DFT results

Calculations on an O atom (neighbours Zn at 2.00 Å (which has 4 O), Zn at 2.01 Å (4 O), Zn at 2.06 Å (4 O), In at 2.06 Å (4 O); 2.26 Å from the defect) at an O vacancy (charge +2; the missing O was bonded to 2 In and 2 Zn; nearest metals Zn at 2.2 Å, In at 2.5 Å, In at 2.6 Å, Zn at 2.7 Å and Zn at 3.1 Å) in amorphous indium zinc oxide with an atomic In:Zn ratio of 1:2 with HSE06 ΔSCF on r2SCAN geometries (remark: not checked against measurements; a learned potential made the glass; without the cell's charged background, about 0.2 eV higher per unit of positive charge) yield an O 1s core-level shift (CLS) from the mean O binding energy in the pristine film of 0.68 eV.
Calculations on cadmium replacing germanium in rutile germania (charge -1, spin 1/2, about D2h symmetry, nucleus: O with 3 Ge at 1.87 to 1.90 Å, 4.46 Å from the atom with the most spin, mean of 8 alike) with PBEsol on HSE06 geometries yield an isotropic hyperfine parameter a for ¹⁷O of -1.66 MHz, an anisotropic part b of the ¹⁷O hyperfine interaction (A∥ = a$_{iso}$ + 2b) of -2.98 MHz, a ¹⁷O C$_{Q}$ of 7.65 MHz and a local spin population from Voronoi analysis of 0.017 electrons.
Calculations on H at an interstitial site in amorphous In-Si-Zn oxide (In:Si:Zn = 3:1:2 at. ratio) (145-atom sample no. 1) with r²SCAN (remark: a learned potential made the glass; the activation energy is too high, to judge by measurements on In-Ga-Zn oxides) yield a percolation barrier for migration, referenced to the deepest site, charge +1 of 1.32 eV.
Calculations on Mg:Hf$_{0.5}$Zr$_{0.5}$O$_{2}$ in the antipolar Pbca phase, 6.25 cation% Mg, with compensating V_O on 3.12% of O sites (clamped to the polar phase's (111) plane at +2% biaxial strain, in its own lowest orientation, one quasi-random Hf15Zr15Mg2O62 cell) with HSE06 on r2SCAN+rVV10 geometries (remark: not checked against measurements) yield a HOMO energy relative to the polar Pca2_1 film, anion-aligned of -0.03 eV and an anion-aligned conduction band edge, with the polar Pca21 film's conduction band edge as zero of -0.23 eV.